Simulation summary

Task: estimate the PET-MAD-S 1.6 (machine-learned potential) result for CaAgSn2 in P4/nmm.
Answer: formation enthalpy -0.34 eV atom⁻¹

Task: estimate the r2SCAN+SOC result for Sc4CSb2 in I4/mmm.
Answer: formation enthalpy -1.03 eV atom⁻¹

Task: estimate the GGA-PBEsol result for hexagonal InLa6Sn2 in P-62m.
Answer: formation enthalpy -0.54 eV atom⁻¹

Task: estimate the BLYP result for NaCuS in P63/mmc (remark: doubtful: it includes the strain energy of another functional's geometry).
Answer: formation enthalpy -0.79 eV atom⁻¹

Task: estimate the SOGGA11 result for tetragonal Co4Ga3Ru in P4/mmm.
Answer: formation enthalpy -0.12 eV atom⁻¹

Task: estimate the PET-OMat-S (machine-learned potential) result for tetragonal FePt2Zn in P4/mmm.
Answer: formation enthalpy -0.40 eV atom⁻¹

Q: What does HSE give for rhombohedral Ga2N7Sc3Y2 in R3m?
A: The formation enthalpy is -1.40 eV atom⁻¹.

Task: estimate the PET-OMAD-S (machine-learned potential) result for Ag3CuSe2 in R-3m.
Answer: formation enthalpy 0.15 eV atom⁻¹

Q: What does SevenNet-0 (machine-learned potential) give for orthorhombic ordered Zn0.125Cd0.875Se0.125Te0.875 in Pmm2?
A: The formation enthalpy is -0.49 eV atom⁻¹.

Q: What does r²SCAN give for tetragonal AlRh6Zr in P4/mmm?
A: The formation enthalpy is -0.62 eV atom⁻¹.

Q: What does PET-OMat-S (machine-learned potential) give for trigonal HgPbSSe in P3m1?
A: The formation enthalpy is -0.24 eV atom⁻¹.

Q: What does LDA give for orthorhombic Ge2IrU in Immm?
A: The formation enthalpy is -0.36 eV atom⁻¹.

Q: What does SevenNet-0 (machine-learned potential) give for hexagonal Al3CoHf3Rh2 in P-62m (remark: doubtful: it relaxed to a cell whose proportions differ from the given one's by over 8%)?
A: The formation enthalpy is -0.80 eV atom⁻¹.

Task: estimate the PET-OMat-S+D3(BJ) (machine-learned potential) result for Hf3ZrS7Se in P3m1.
Answer: formation enthalpy -1.65 eV atom⁻¹

Task: estimate the PET-MAD-S 1.6 (machine-learned potential) result for trigonal Cl6IrKMg in P312.
Answer: formation enthalpy -1.56 eV atom⁻¹

Task: estimate the MS2 result for rhombohedral HgPb2Sr4 in R-3m (remark: doubtful: it includes the strain energy of another functional's geometry).
Answer: formation enthalpy -0.57 eV atom⁻¹